Simulation summary

1. CdZnAl4O8 (cadmium zinc aluminum oxide) (R3m): LDA (remark: doubtful: it includes the strain energy of another functional's geometry) formation enthalpy -2.82 eV/atom
2. CN2OS2 (P2_12_12_1), external pressure of 2 GPa: HSE06+D3(BJ) min. optical phonon freq. at Γ (imag. as negative) 56.28 cm^-1
3. In3Al2P4Sb (R3m): PBEsol min. optical phonon freq. at Γ (imag. as negative) 28.15 cm^-1
4. AgAlSeS (I2_12_12_1): LDA formation enthalpy -0.70 eV/atom